Formula; Symmetry; Case; Functional; Remark; Result
BiO₂Zr₂; I4/mmm; neutral Zr-on-Bi antisite, 25-atom cell; DFT (r2SCAN); doubtful: the result may have an error that comes from the set-up or the analysis; average displacement of first-nearest-neighbor atoms away from the defect site 0.000 Å
Ca₃CuN₂O(110) slab; P4/mmm; 7.4 Å film; DFT (r2SCAN); -; work function Φ 3.35 eV
Au₂F₈Sn; P-1; 2D form, 1 layer; r2SCAN+D3(BJ)-ATM; doubtful; reciprocal of the direction-averaged inverse hole effective mass 6.223 m0
Pd₂Sn₂Y; P4/nmm; -; SG4; -; density of states within about 0.2 eV of the Fermi energy 0.559 states/eV per atom
As₃La₈PS₄; R-3m; neutral interstitial As, 32-atom cell; hybrid DFT (HSE06); doubtful: a label or description may not fit the structure that was computed; density of states within about 0.4 eV of the Fermi energy 0.245 states/eV per atom
Mo3Si4; I4/mmm; neutral Mo-on-Si antisite (10-fold site), 35-atom cell; DFT (r2SCAN); -; "average displacement of first-nearest-neighbor atoms away from the defect site 0.036 Å; maximum host-atom displacement 0.065 Å"
Ca₂CdO₃(10-10) slab; P-3m1; 8.8 Å film; rSCAN; -; calculated electronic band gap 1.12 eV
AlCu₃Ni(11-20) slab; R3m; 5.2 Å film; DFT (r2SCAN); doubtful: it includes the strain energy of another functional's geometry; surface energy γ 1.65 J m⁻²
CaLaZn(110) slab; I4mm; 12.7 Å film; DFT (PBEsol); -; surface energy γ 0.78 J m⁻²
AlIn₅N₄P₂; P3m1; -; DFT (PBEsol); -; B_0 104 GPa
Ag₈Ga₄Sr; C2/m; -; HSE12s; -; density of states within about 0.4 eV of the Fermi energy 0.263 states/eV per atom
HgS₃Zn₂; -; (11-20) slab, about 8 Å thick (on the ordered crystal's own axes), with Te for the outermost S; DFT (PBEsol); -; electron affinity 3.90 eV
BaSi2; P6/mmm; Mg substituting for Si, 1 in 24; r2SCAN-L; doubtful: the cells may differ in a second way, such as a distortion that only some of them made, so their differences needn't come from the stated change; density of states within about 0.4 eV of the Fermi energy 0.477 states/eV per atom
Ga₄Pt₃SnSr₂; P-4m2; -; SOGGA; -; density of states within about 0.4 eV of the Fermi energy 0.467 states/eV per atom
Al₆SrZn₂; P4/mmm; neutral missing Zn atom, 36-atom cell; DFT (r2SCAN); -; density of states within about 0.4 eV of the Fermi energy 0.397 states/eV per atom
CdHgTe₂; Pnma; -; TASK; -; calculated E_g (direct) 1.034 eV
Hf₄N₅Nb(001) slab; I4/m; 4.5 Å film; DFT (r2SCAN); -; "mean nearest-neighbour distance 2.169 Å; film thickness (nucleus to nucleus) 2.953 Å; minimum nearest-neighbour distance 2.145 Å"
Al₆P₅Sb(100) slab; C2; 17.7 Å film; PBEsol+D3(BJ); -; ionization potential (IP) 5.30 eV
AgCu₂S₄Sb; I-42m; neutral interstitial Cu, 32-atom cell; DFT (r2SCAN); -; maximum host-atom displacement 0.297 Å
Hf2CoAu; P21/m; -; DFT (r2SCAN); -; mean atomic volume 17.7 Å3/atom
RhCu2Zn5; C2/m; neutral Rh-on-Zn antisite (next to 4 Cu, 2 Rh and 6 Zn), 32-atom cell, from the pure elements; r2SCAN+D3(BJ)-ATM; doubtful; energy of formation 0.03 eV
Au₂BaCa₃Cl₂O₄; Pm; -; DFT (PBEsol); -; calculated electronic band gap 2.39 eV
Ga₂HgSe₂(010) slab; C2/m; 5.6 Å film; DFT (LDA); doubtful: it includes the strain energy of another functional's geometry; surface energy γ 0.71 J m⁻²
Ba2Cu6P3; P-62m; -; SevenNet-0 (machine-learned potential); -; B_0 39 GPa
Au₄CuSn₃; P-6m2; Ni replacing Cu, 1 in 4; DFT (r2SCAN); -; "lattice constant a 4.165 Å; lattice parameter c 11.40 Å; average of the 6 shortest interatomic distances from the doping site 2.705 Å; change in average atomic volume -0.356 %"
Cd₄S₃Se; C2/m; -; DFT (r2SCAN); -; "lattice constant a 12.93 Å; lattice parameter b 3.898 Å; lattice parameter c 6.756 Å; density 6.191 g/cm3; mean nearest-neighbour distance 2.718 Å; ∠(a, c) of the conventional cell 100.1 deg"
Ba2CaAlGaP4; Cm; -; DFT (PBEsol); doubtful: the gap is so narrow that the bands may be inverted; reciprocal of the direction-averaged inverse hole effective mass 0.710 m0
NbTi; I4/mmm; neutral missing Nb atom (site 2 of 2), 32-atom cell; r2SCAN+D3(BJ); -; density of states within about 0.4 eV of the Fermi energy 1.449 states/eV per atom
AtPZn₂; I-42d; -; DFT (PBEsol); -; lowest zone-centre optic mode frequency (negative when imaginary) 45.10 cm⁻¹
AuLaS₂; C2/m; Pr replacing La, 1 in 9; DFT (r2SCAN); -; "lattice constant a 7.520 Å; lattice parameter b 4.592 Å; lattice parameter c 7.128 Å; average of the 6 shortest interatomic distances from the doping site 2.891 Å; change in average atomic volume -0.366 %"
AlGa₂N₅Sc₂; R3m; Ti replacing Sc (site 2 of 2), 1 in 8; DFT (PBEsol); -; substitutional energy 0.94 eV
AsNa₂Tl(010) slab; P2₁/m; 9.1 Å film; hybrid DFT (HSE06); -; surface energy γ 0.37 J m⁻²